When a surface Ru atom (bonded to 6 Al and 4 Ru, and to N and Si of the adsorbate; 0.2 Å above the adsorbate-free surface's top heavy atom; one of 2 alike) beside intact adsorbed SiH2(NMe2)2 on bare RuAl(110) (coverage 1.00 per nm²) is calculated with RPBE ΔSCF on r2SCAN+rVV10 geometries (remark: its lab check passed, but had no case like this; at best metastable, as a reacted form is lower), the ΔBE(Ru 3d5/2) vs. the substrate peak is 0.32 eV. When a Ru atom (in O4Ru; bonded to 4 O, and to Si and 2 Ti of the surface) of reacted RuO4 (split into O3Ru (on Si and Ti) and O (on Si and Ti)) on bare C54-TiSi2(001) (coverage 0.64 per nm²) is calculated with PBEsol ΔSCF on r2SCAN+rVV10 geometries (remark: not checked against measurements; the thin slab distorts; the surface is metastable, as it has a lower form; other products may be lower; less sure for a transition metal in a compound), the Ru 3d5/2 binding energy shift relative to Ru bonded to 4 O in gas-phase RuO$_{4}$, with the work function of the adsorbate-free surface added is -11.34 eV. When a Ru atom (in C5H5Ru; bonded to 5 C, and to 3 Rh of the surface) of the adsorbed product of the step RuCp2 → Ru(C5H5)* + C5H5* on bare Rh(111) (coverage 1.01 per nm²) is calculated with r2SCAN ΔSCF on r2SCAN+rVV10 geometries (remark: not checked against measurements; the product may have lower forms; less sure for a transition metal in a compound), the core-level Ru 3d5/2 binding-energy shift (relative to Ru bonded to 10 C in gaseous RuCp2, after adding the adsorbate-free surface's work function) is -0.97 eV, the initial-state part of the Ru 3d5/2 shift (relative to Ru bonded to 10 C in gaseous RuCp2, after adding the adsorbate-free surface's work function) is 2.29 eV and the final-state (screening) part of the Ru 3d5/2 shift (relative to Ru bonded to 10 C in gaseous RuCp2, after adding the adsorbate-free surface's work function) is -3.26 eV. When a Ru atom (in a molecule with no bond to the surface; bonded to 10 C) of intact adsorbed (2,4-dimethylpentadienyl)(ethylcyclopentadienyl)ruthenium on α-cristobalite SiO2(101) with 4.9 single silanols per nm² (coverage 0.61 per nm²) is calculated with r2SCAN ΔSCF on r2SCAN+rVV10 geometries (remark: not checked against measurements; less sure for a transition metal in a compound), the core-level Ru 3d5/2 binding-energy shift (relative to Ru bonded to 10 C in gaseous Ru(EtCp)(dmpd)) is 0.38 eV, the initial-state part of the Ru 3d5/2 shift (relative to Ru bonded to 10 C in gaseous Ru(EtCp)(dmpd)) is 0.92 eV and the final-state (screening) part of the Ru 3d5/2 shift (relative to Ru bonded to 10 C in gaseous Ru(EtCp)(dmpd)) is -0.54 eV. We ran r2SCAN ΔSCF on r2SCAN+rVV10 geometries on a Ru atom (in O2Ru; bonded to 2 O, and to 2 Ru of the surface) of reacted RuO4 (split into O2Ru (on Ru) and 2 × O (on Ru)) on bare (0001)-oriented ruthenium surface (coverage 0.99 per nm²) (remark: not checked against measurements; other products may be lower; less sure for a transition metal in a compound) and found that its Ru 3d5/2 binding energy shift relative to Ru bonded to 4 O in gas-phase RuO$_{4}$, with the work function of the adsorbate-free surface added is -9.45 eV, its ruthenium 3d5/2 chemical shift (initial-state part, relative to ruthenium bonded to 4 O in RuO$_{4}$ vapour, after adding the work function of the surface without adsorbates) is -5.22 eV and its relaxation contribution to the Ru 3d5/2 chemical shift relative to Ru bonded to 4 O in the free RuO$_{4}$ molecule, after addition of the adsorbate-free substrate's work function is -4.23 eV. We ran r2SCAN ΔSCF on r2SCAN+rVV10 geometries on a Ru atom (bonded to 10 C, and to Zn of the surface) of intact adsorbed Ru(EtCp)2 on bare amorphous InGaZnO4 (coverage 0.86 per nm²) (remark: not checked against measurements; one small patch, and a learned potential made the glass; a bond of the surface opens; less sure for a transition metal in a compound) and found that its core-level Ru 3d5/2 binding-energy shift (relative to Ru bonded to 10 C in gaseous Ru(EtCp)2) is 1.71 eV, its initial-state part of the Ru 3d5/2 shift (relative to Ru bonded to 10 C in gaseous Ru(EtCp)2) is 2.73 eV and its final-state (screening) part of the Ru 3d5/2 shift (relative to Ru bonded to 10 C in gaseous Ru(EtCp)2) is -1.02 eV. We ran r2SCAN ΔSCF on r2SCAN+rVV10 geometries on a Ru atom (in C5H5Ru; bonded to 5 C, and to 4 Cu of the surface) of the adsorbed product of the step RuCp2 → Ru(C5H5)* + C5H5* on bare (111)-oriented copper surface (coverage 1.14 per nm²) (remark: not checked against measurements; the product may have lower forms; less sure for a transition metal in a compound) and found that its core-level Ru 3d5/2 binding-energy shift (relative to Ru bonded to 10 C in gaseous RuCp2, after adding the adsorbate-free surface's work function) is -1.51 eV, its initial-state part of the Ru 3d5/2 shift (relative to Ru bonded to 10 C in gaseous RuCp2, after adding the adsorbate-free surface's work function) is 1.48 eV and its final-state (screening) part of the Ru 3d5/2 shift (relative to Ru bonded to 10 C in gaseous RuCp2, after adding the adsorbate-free surface's work function) is -2.99 eV.